When AlGa2N2P [Imm2] is calculated with DFT-PBEsol (remark: without LO-TO splitting), the highest optical phonon frequency at Γ is 649 1/cm.

We ran DFT-HSE06 on AgNiF4 [Cmmm] (remark: without LO-TO splitting) and found that its highest optical phonon frequency at Γ is 460 1/cm.

We ran PET-MAD-S 1.6 (machine-learned potential) on Lu3O4Br [P4/mmm] (remark: without LO-TO splitting) and found that its highest optical phonon frequency at Γ is 581 1/cm.

When orthorhombic perovskite GaYO3 is calculated with MACE-MPA-0+D3(BJ) (machine-learned potential) (remark: without LO-TO splitting), the highest optical phonon frequency at Γ is 657 1/cm.

We ran PET-OMat-S (machine-learned potential) on cubic ZrC (remark: without LO-TO splitting) and found that its highest optical phonon frequency at Γ is 360 1/cm. In the lab, ZrC (Fm-3m) shows a zone-centre TO phonon of 434 cm⁻¹ (zone-centre optical mode, TO and LO not distinguished).

We ran SevenNet-0 (machine-learned potential) on IrBaF6 [R-3m] (remark: without LO-TO splitting) and found that its highest optical phonon frequency at Γ is 571 1/cm.

When Pd3Co2AgIn2 [R3m] is calculated with SevenNet-0 (machine-learned potential) (remark: without LO-TO splitting), the highest optical phonon frequency at Γ is 181 1/cm.

When AlInY2N4 [C2/m] is calculated with DFT-PBEsol (remark: without LO-TO splitting), the highest optical phonon frequency at Γ is 597 1/cm.

We ran vdW-DF-C09 on CdSbP [R3m] (remark: without LO-TO splitting) and found that its highest optical phonon frequency at Γ is 242 1/cm.

We ran EAM (force field) on NiPd3Fe2 [C2/m] (remark: without LO-TO splitting) and found that its highest optical phonon frequency at Γ is 248 1/cm.

We ran HSE12s on PdCoTi6 [Pm-3] (remark: without LO-TO splitting) and found that its highest optical phonon frequency at Γ is 286 1/cm.

When BaCaTi2O6 [Pmm2] is calculated with DFT-r2SCAN (remark: without LO-TO splitting), the highest optical phonon frequency at Γ is 802 1/cm.

We ran HSE06+D3(BJ) on C7H5IO2 [P21] (at 4.5 GPa) (remark: without LO-TO splitting) and found that its highest optical phonon frequency at Γ is 3276 1/cm.

When C4H10N2O4 [P212121] (at 4 GPa) is calculated with HSE06+D3(BJ) (remark: without LO-TO splitting), the highest optical phonon frequency at Γ is 3627 1/cm.

We ran DFT-PBEsol on AlPO2Se2 [P1] (remark: without LO-TO splitting) and found that its highest optical phonon frequency at Γ is 1003 1/cm.

When In6S2OSe6 [Imm2] is calculated with SevenNet-0 (machine-learned potential) (remark: without LO-TO splitting), the highest optical phonon frequency at Γ is 622 1/cm.